Computed values

| crystal | space group | case | functional | remark | defect formation energy [eV] |
|---|---|---|---|---|---|
| rhombohedral Ti5C4O | R-3m, rhombohedral | neutral C vacancy (site 2 of 2), 40-atom cell, from the pure elements | PET-OMat-S (machine-learned potential) | - | 0.80 |
| cubic RhCoZnGa | F-43m, cubic | neutral Ga vacancy, 32-atom cell, from the pure elements | GGA-PBEsol | doubtful | 3.50 |
| rhombohedral In2BiTe | R-3m, rhombohedral | neutral Bi on the In site, 28-atom cell, from the pure elements | r2SCAN meta-GGA | - | 0.31 |
| monoclinic Ga2NP | Cm, monoclinic | neutral N vacancy (site 2 of 3), 24-atom cell, from the pure elements | r2SCAN meta-GGA | - | 2.52 |
| cubic Ti3Ga2N | P4_132, cubic | neutral Ti vacancy, 24-atom cell, from the pure elements | r²SCAN+SOC | - | 2.80 |
| tetragonal Ga4As3Sb | I-42m, tetragonal | neutral Sb vacancy, 40-atom cell, from the pure elements | GGA-PBEsol | - | 2.99 |
| tetragonal TiTa2Nb5 | I4/mmm, tetragonal | neutral Ti on the Nb site (next to 8 Nb), 32-atom cell, from the pure elements | GGA-PBEsol | - | 0.19 |
| Cd3ZnSe2Te2 | Amm2 | neutral Zn vacancy, 32-atom cell, from the pure elements | HSE06 hybrid DFT | doubtful: it includes the strain energy of another functional's geometry | 3.46 |
| hexagonal Zr6MnSn2 | P-62m, hexagonal | neutral Zr on the Sn site, 27-atom cell, from the pure elements | MACE-MPA-0 (machine-learned potential) | doubtful: it relaxed to a cell whose proportions differ from the given one's by over 8% | 2.32 |
| monoclinic Mo4S5Te3 | Pm, monoclinic | neutral Mo on the Te site (site 1 of 3), 24-atom cell, from the pure elements | DFT-LDA | doubtful: it includes the strain energy of another functional's geometry | 4.86 |
| In4GaN5 | Imm2 | neutral N vacancy (next to 4 In), 30-atom cell, from the pure elements | GAM | doubtful: it includes the strain energy of another functional's geometry | 0.87 |
| trigonal Zr6CoAs2 | P31m, trigonal | neutral Zr vacancy (13-fold site), 27-atom cell, from the pure elements | SevenNet-l3i5 (machine-learned potential) | - | 2.14 |
| orthorhombic Pd3Cu5 | Cmmm, orthorhombic | neutral O in an interstitial position, 32-atom cell, Pd-rich | SevenNet-l3i5 (machine-learned potential) | - | -0.40 |
| hexagonal Mg14InBi | P-6m2, hexagonal | neutral He in an interstitial position, 48-atom cell, from the pure elements | HSE06 hybrid DFT | doubtful: it includes the strain energy of another functional's geometry | 1.79 |
| Ba2Pt3PdGe4 | P-4m2 | neutral Ba vacancy, 30-atom cell, from the pure elements | r2SCAN meta-GGA | - | 3.73 |
| orthorhombic Pt13Ag3 | Amm2, orthorhombic | neutral Pt on the Ag site (next to 2 Ag and 10 Pt), 32-atom cell, Pt-rich | GAM | doubtful: it includes the strain energy of another functional's geometry | 0.17 |
| orthorhombic BaSn2F5I | Pmma, orthorhombic | neutral Ba vacancy, 36-atom cell, from the pure elements | r2SCAN meta-GGA | - | 9.31 |
| rhombohedral Y3Ag3SnSe8 | R-3m, rhombohedral | neutral Y on the Ag site, 30-atom cell, from the pure elements | GGA-PBEsol | - | -4.49 |
| monoclinic GaAl7P7As | Cm, monoclinic | neutral H in an interstitial position, 32-atom cell, from the pure elements | GGA-PBEsol | - | 1.59 |
| rhombohedral LaYSeS | R3m, rhombohedral | neutral S vacancy, 28-atom cell, from the pure elements | r²SCAN+SOC | - | 5.14 |
| HfPd2Si2 | I4/mmm | neutral Hf vacancy, 25-atom cell, from the pure elements | r2SCAN meta-GGA | - | 2.88 |
| orthorhombic CaLa3Se4 | Cmmm, orthorhombic | neutral La vacancy (site 2 of 2), 32-atom cell, from the pure elements | r²SCAN+D3(BJ)-ATM+SOC | doubtful: it includes the strain energy of another functional's geometry | 2.21 |
| W5Mo3 | R32 | neutral N interstitial, 32-atom cell, W-rich | HSE06 hybrid DFT | doubtful: it includes the strain energy of another functional's geometry | 0.47 |
| MnBi2GeS6 | R3 | neutral S vacancy (2-fold site), 30-atom cell, from the pure elements | PET-OMat-S (machine-learned potential) | not the ground state | 0.78 |
| triclinic SrPd2Bi2 | P-1, triclinic | neutral Pd self-interstitial, 30-atom cell, from the pure elements | vdW-DF-cx | doubtful: it includes the strain energy of another functional's geometry | -0.07 |
| monoclinic YScIn2N4 | P2/m, monoclinic | neutral N vacancy (next to 3 In, 2 Sc and 1 Y), 32-atom cell, from the pure elements | GGA-PBEsol | - | 2.52 |
| monoclinic Hf3ZrS6Se2 | Pm, monoclinic | neutral Hf vacancy (site 3 of 3), 24-atom cell, from the pure elements | rVV10 | - | 6.35 |
| MgIr2 | P63/mmc | neutral Ir vacancy (12-fold site), 36-atom cell, Ir-rich | rev-vdW-DF2 | doubtful: it includes the strain energy of another functional's geometry | 1.02 |
| Mg3Y3Au2Ga | P-62m | neutral Y vacancy, 27-atom cell, from the pure elements | HSE06 hybrid DFT | doubtful: it includes the strain energy of another functional's geometry | 2.83 |
| Al3B5N5P3 | Cm | neutral B vacancy (site 1 of 5), 32-atom cell, from the pure elements | rVV10 | doubtful: the cell, or its vacuum, may be too small for this result | 3.68 |
| Nb8As3P5 | Amm2 | neutral P vacancy (site 1 of 4), 32-atom cell, from the pure elements | OFR2 | doubtful: it includes the strain energy of another functional's geometry | 4.42 |
| tetragonal Zr2PbO2 | I4/mmm, tetragonal | neutral B in an interstitial position, 25-atom cell, from the pure elements | HSE06 hybrid DFT | doubtful: it includes the strain energy of another functional's geometry | 0.60 |